Calculated properties

Calculations on monoclinic ordered Sb2S1.5Se1.5 (P2_1/m, No. 11) with PBE+D3(BJ) yield a shear modulus (VRH average) of 16.96 GPa, an isotropic Young's modulus in the Voigt–Reuss–Hill (VRH) scheme of 43.31 GPa and a ν (Hill average) of 0.277.
Calculations on VPtNi (Imm2) with SevenNet-0 (machine-learned potential) yield a shear modulus (VRH average) of 49.20 GPa and an isotropic Young's modulus in the Voigt–Reuss–Hill (VRH) scheme of 135.9 GPa.
With PET-MAD-S 1.6 (machine-learned potential), we obtain for HfTaSi4 (P21/m) a shear modulus (VRH average) of 91.34 GPa, an isotropic Young's modulus in the Voigt–Reuss–Hill (VRH) scheme of 226.9 GPa and a max. Γ phonon freq. (computed cell) of 449.6 cm⁻¹.
Calculations on trigonal TaNbC (P3m1, No. 156) with MACE-MPA-0 (machine-learned potential) yield a shear modulus (VRH average) of 105.0 GPa, an isotropic Young's modulus in the Voigt–Reuss–Hill (VRH) scheme of 277.4 GPa, a stiffness matrix element C11 of 438.6 GPa, a stiffness matrix element C12 of 166.0 GPa, a stiffness matrix element C13 of 166.8 GPa and a stiffness matrix element C33 of 458.4 GPa.
With SevenNet-0+D3(BJ) (machine-learned potential), we obtain for triclinic Mg10ZnCdO12 (P-1, No. 2) a shear modulus (VRH average) of 84.99 GPa, an isotropic Young's modulus in the Voigt–Reuss–Hill (VRH) scheme of 213.8 GPa, a max. Γ phonon freq. (computed cell) of 642.2 cm⁻¹ and a Mg5ZnO6–Mg5CdO6 mixing energy (C2/m endmembers as reference) of 5.424 meV atom⁻¹.
With GFN1-xTB (tight binding), we obtain for Ga4Al2SbPAs4 (C2) a shear modulus (VRH average) of 28.34 GPa, an isotropic Young's modulus in the Voigt–Reuss–Hill (VRH) scheme of 73.66 GPa and a max. Γ phonon freq. (computed cell) of 360.9 cm⁻¹.
Calculations on tetragonal CoNiPt2 (I4/mmm, No. 139) with EAM (force field) yield a shear modulus (VRH average) of 60.86 GPa, an isotropic Young's modulus in the Voigt–Reuss–Hill (VRH) scheme of 167.4 GPa, a max. Γ phonon freq. (computed cell) of 245.1 cm⁻¹, a CoPt–NiPt mixing energy (P4/mmm endmembers as reference) of 0.965 meV atom⁻¹, a ν (Hill average) of 0.375 and a polycrystalline P-wave velocity of 4.293 km/s.
With MACE-MPA-0 (machine-learned potential), we obtain for MgBi2O6 (Pmn21) a shear modulus (VRH average) of 50.60 GPa, an isotropic Young's modulus in the Voigt–Reuss–Hill (VRH) scheme of 126.3 GPa, a ν (Hill average) of 0.248, a polycrystalline P-wave velocity of 4.617 km/s, a transverse sound velocity v_t of the polycrystalline aggregate of 2.674 km/s and an elastic Debye temperature θ_D of 366.3 K.
Calculations on cubic Na3AuO (Pm-3m, No. 221) with DFT-PBE yield a shear modulus (VRH average) of 23.88 GPa, an isotropic Young's modulus in the Voigt–Reuss–Hill (VRH) scheme of 58.90 GPa, a stiffness matrix element C11 of 73.80 GPa, a stiffness matrix element C12 of 18.37 GPa, a stiffness matrix element C44 of 21.61 GPa and a max. Γ phonon freq. (computed cell) of 371.6 cm⁻¹.
With PET-MAD-S 1.6 (machine-learned potential), we obtain for Al2CoRu (P4/mmm) a shear modulus (VRH average) of 133.1 GPa, an isotropic Young's modulus in the Voigt–Reuss–Hill (VRH) scheme of 327.6 GPa, an AlRu–AlCo mixing energy (Pm-3m endmembers as reference) of -24.76 meV atom⁻¹, a ν (Hill average) of 0.230, a polycrystalline P-wave velocity of 7.284 km/s and a transverse sound velocity v_t of the polycrystalline aggregate of 4.311 km/s.
Calculations on monoclinic ordered GeS0.2Te0.8 (Cm, No. 8) with PET-OMat-S (machine-learned potential) yield a shear modulus (VRH average) of 18.35 GPa, an isotropic Young's modulus in the Voigt–Reuss–Hill (VRH) scheme of 45.57 GPa, a ν (Hill average) of 0.242, a polycrystalline P-wave velocity of 3.115 km/s, a transverse sound velocity v_t of the polycrystalline aggregate of 1.817 km/s and an elastic Debye temperature θ_D of 199.9 K.
With EAM (force field), we obtain for WMo6 (R-3) a shear modulus (VRH average) of 129.4 GPa, an isotropic Young's modulus in the Voigt–Reuss–Hill (VRH) scheme of 336.0 GPa, a stiffness matrix element C11 of 444.6 GPa, a stiffness matrix element C12 of 188.7 GPa, a stiffness matrix element C13 of 196.8 GPa and a stiffness matrix element C33 of 439.0 GPa.